Calculated properties

crystal & space group & system & theory & remark & largest spin moment on one atom [μB] \\
\hline
orthorhombic CdFr$_2$Se$_2$ & #72 & neutral H interstitial, 30-atom host supercell & v2-sregTM & doubtful: differences from other cells or methods may come from unequal k-meshes, smearings or other settings & 0.300 \\
Li2SrSe2 & P-3m1 & neutral Sr interstitial, 30-atom cell & vdW-DF2 & - & 0.000 \\